Sc2SiBSe in P63/mmc, (10-14) surface by r²SCAN -> work function Φ 3.83 eV
RhSn (20-21) in P-62m by r²SCAN -> work function Φ 4.59 eV
Fe2CoPt in P4/mmm, (102) surface by r²SCAN -> work function Φ 4.84 eV
MoN2Zr (212) in Pnma by r²SCAN -> work function Φ 3.41 eV
Hf2Mo3Si (11-22) in P63/mmc by r²SCAN -> work function Φ 3.82 eV
HfOZr (110) in P21/c by r²SCAN -> work function Φ 3.16 eV
CdCr2Te3 (116) in I-4m2 by r²SCAN+rVV10 -> work function Φ 4.93 eV
HfMoNb4 (001) in Pmma by r²SCAN -> work function Φ 4.28 eV
CaO8Pt6 (100) in Pm-3 by r²SCAN -> work function Φ 3.62 eV
PaSn4 (112) in I4/m by r²SCAN -> work function Φ 4.19 eV
V3W (02-21) in R-3m by PBEsol -> work function Φ 4.88 eV
CErFe (101) in P42/mmc by r²SCAN -> work function Φ 3.07 eV
As3BNb4 (21-30) in P63/mmc by PBEsol -> work function Φ 4.25 eV
RuTcY (110) in Cmcm by r²SCAN -> work function Φ 3.09 eV
MgAlB4 in P6/mmm, (10-13) surface by r²SCAN -> work function Φ 3.92 eV
C49 TiSi2 in Cmcm, (021) surface by r²SCAN -> work function Φ 4.85 eV; vs experiment: TiSi2 (Fddd): work function 4 eV